{"compound": "Ag2HgSiSSe3", "space_group": "Cm", "system": "Br substituting for S, 1 in 4", "method": "MACE-MPA-0 (machine-learned potential)", "energy of substitution [eV]": -0.15}
{"compound": "Cs2Li4AsSb", "space_group": "Pmm2", "system": "Li-site Pt (next to 1 As, 3 Li and 2 Sb), 1 out of 16", "method": "r2SCAN+rVV10", "energy of substitution [eV]": 1.15}
{"compound": "ZnGePAs", "space_group": "I2_12_12_1", "system": "Ge-site Si, 1 out of 8", "method": "PBEsol", "energy of substitution [eV]": -0.29}
{"compound": "BaScAgS2Se", "space_group": "Cmcm", "system": "Mg substituting for Ag, 1 in 6", "method": "HSE06", "remark": "doubtful: it includes the strain energy of another functional's geometry", "energy of substitution [eV]": -1.01}
{"compound": "MgPd2Ga", "space_group": "P4/mmm", "system": "Ga-site Zn, 1 out of 8", "method": "PET-MAD-S 1.6 (machine-learned potential)", "remark": "doubtful: it relaxed to a cell whose proportions differ from the given one's by over 8%", "energy of substitution [eV]": 0.09}
{"compound": "MAX-phase Mo2GaC", "system": "Mo-site Nb, 1 out of 16", "method": "rMS-RPBEl", "remark": "doubtful: it includes the strain energy of another functional's geometry", "energy of substitution [eV]": -0.96}
{"compound": "Ti5Se4", "space_group": "I4/m", "system": "Pb substituting for Ti (7-fold site), 1 in 15", "method": "r2SCAN+SOC", "remark": "doubtful: it includes the strain energy of another functional's geometry", "energy of substitution [eV]": 3.67}
{"compound": "Hf5Se7Te3", "space_group": "P3m1", "system": "Hf-site Sn (site 5 of 5), 1 out of 15", "method": "MACE-MPA-0 (machine-learned potential)", "remark": "doubtful: it includes the strain energy of another functional's geometry", "energy of substitution [eV]": 3.00}
{"compound": "L10 NbIr", "system": "Ir-site Cd, 1 out of 16", "method": "r2SCAN+SOC", "remark": "doubtful: it includes the strain energy of another functional's geometry", "energy of substitution [eV]": 1.51}
{"compound": "2H-indium(III) arsenide", "system": "In-site Cd, 1 out of 18", "method": "HSE06", "remark": "doubtful", "energy of substitution [eV]": 1.08}
{"compound": "Zn7S3Se4", "space_group": "R3m", "system": "P substituting for Se (site 2 of 4), 1 in 12", "method": "HSE06", "remark": "doubtful: it includes the strain energy of another functional's geometry", "energy of substitution [eV]": 2.44}
{"compound": "HfVGa", "space_group": "Imma", "system": "vanadium-site W, 1 out of 12", "method": "HSE06", "energy of substitution [eV]": 0.20}
{"compound": "ZrTi3N4", "space_group": "I4/mmm", "system": "N-site C (next to 4 Ti and 2 Zr), 1 out of 16", "method": "HSE06", "energy of substitution [eV]": 1.33}
{"compound": "Sm3AlC", "space_group": "Pm-3m", "system": "Si substituting for Al, 1 in 8", "method": "HSE06", "energy of substitution [eV]": -0.63}
{"compound": "Cs2Hg3Sn2S8", "space_group": "P-1", "system": "Hg-site Bi (3-fold site), 1 out of 6", "method": "PBEsol", "energy of substitution [eV]": 0.96}
{"compound": "Ti5MoCo4", "space_group": "P4/mmm", "system": "Ti-site Zr (site 2 of 3), 1 out of 20", "method": "MACE-MPA-0 (machine-learned potential)", "energy of substitution [eV]": 0.39}
{"compound": "Na2ScSbSe4", "space_group": "P2/m", "system": "Sb-site Ge, 1 out of 4", "method": "LDA", "remark": "doubtful: it includes the strain energy of another functional's geometry", "energy of substitution [eV]": 0.35}
{"compound": "B20 cobalt monosilicide", "system": "Co-site Ti, 1 out of 16", "method": "LAK", "remark": "doubtful: it includes the strain energy of another functional's geometry", "energy of substitution [eV]": 1.03}
{"compound": "Zr3Ag3S8", "space_group": "R-3m", "system": "Zr-site Sn, 1 out of 6", "method": "r²SCAN", "energy of substitution [eV]": 4.07}
{"compound": "C15 NbCr2", "space_group": "Fd-3m", "system": "Pb substituting for Cr, 1 in 16", "method": "HSE06", "energy of substitution [eV]": 0.56}
{"compound": "Zn2In2S5", "space_group": "R3m", "system": "Cd substituting for Zn (site 1 of 2), 1 in 8", "method": "vdW-DF3-opt1", "energy of substitution [eV]": 0.43}
{"compound": "Cs2Li2TiO4", "space_group": "P-1", "system": "O-site N (site 2 of 4), 1 out of 16", "method": "PBEsol", "energy of substitution [eV]": 5.46}
{"compound": "TiFePt2", "space_group": "P4/mmm", "system": "Fe-site Ni, 1 out of 8", "method": "r2SCAN+rVV10", "remark": "doubtful", "energy of substitution [eV]": -0.05}
{"compound": "rocksalt hafnium monocarbide", "system": "C-site F, 1 out of 16", "method": "HSE06", "remark": "doubtful", "energy of substitution [eV]": -3.09}